Simulation summary

We ran r²SCAN on SrO$_3$ in Aea2 and found that its position of the strongest Raman peak is 917 1/cm, its percent area of the most intense Raman band is 25, its Raman scattering efficiency of the most intense mode is 93 ×10⁻⁹ per cm per sr, its summed Raman efficiency ΣS_i (all peaks) is 370 ×10⁻⁹ per cm per sr and its mean optical dielectric constant is 2.86. We ran r²SCAN on LaVN$_3$ in P1 and found that its position of the strongest Raman peak is 952 1/cm, its percent area of the most intense Raman band is 14, its Raman scattering efficiency of the most intense mode is 8200 ×10⁻⁹ per cm per sr, its summed Raman efficiency ΣS_i (all peaks) is 58000 ×10⁻⁹ per cm per sr and its mean optical dielectric constant is 10.38. We ran r²SCAN on CaLa$_4$Si$_3$O$_{13}$ in P6$_3$ and found that its position of the strongest Raman peak is 382 1/cm, its percent area of the most intense Raman band is 15, its Raman scattering efficiency of the most intense mode is 43 ×10⁻⁹ per cm per sr, its summed Raman efficiency ΣS_i (all peaks) is 280 ×10⁻⁹ per cm per sr and its mean optical dielectric constant is 3.54. We ran r²SCAN on LaMg$_2$H$_7$ in P4$_1$2$_1$2 and found that its position of the strongest Raman peak is 615 1/cm, its percent area of the most intense Raman band is 19, its Raman scattering efficiency of the most intense mode is 230 ×10⁻⁹ per cm per sr, its summed Raman efficiency ΣS_i (all peaks) is 1200 ×10⁻⁹ per cm per sr and its mean optical dielectric constant is 5.47. When Rh$_2$O$_3$ in Pbcn is calculated with r²SCAN, the position of the strongest Raman peak is 266 1/cm, the percent area of the most intense Raman band is 34, the Raman scattering efficiency of the most intense mode is 6100 ×10⁻⁹ per cm per sr, the summed Raman efficiency ΣS_i (all peaks) is 18000 ×10⁻⁹ per cm per sr and the mean optical dielectric constant is 14.79. We ran r2SCAN+rVV10 and r2SCAN on Zn3Te2Se in Cc and found that its position of the strongest Raman peak is 175 1/cm, its percent area of the most intense Raman band is 23, its Raman scattering efficiency of the most intense mode is 85 ×10⁻⁹ per cm per sr, its summed Raman efficiency ΣS_i (all peaks) is 380 ×10⁻⁹ per cm per sr and its mean optical dielectric constant is 7.43. When Zn3Al2Te6 in R3 is calculated with r2SCAN+rVV10 and r2SCAN, the position of the strongest Raman peak is 100 1/cm, the percent area of the most intense Raman band is 51, the Raman scattering efficiency of the most intense mode is 2000 ×10⁻⁹ per cm per sr, the summed Raman efficiency ΣS_i (all peaks) is 4000 ×10⁻⁹ per cm per sr and the mean optical dielectric constant is 7.38. We ran r²SCAN on BaAl$_4$O$_7$ in Pmn2$_1$ and found that its position of the strongest Raman peak is 609 1/cm, its percent area of the most intense Raman band is 14, its Raman scattering efficiency of the most intense mode is 14 ×10⁻⁹ per cm per sr, its summed Raman efficiency ΣS_i (all peaks) is 94 ×10⁻⁹ per cm per sr and its mean optical dielectric constant is 2.79.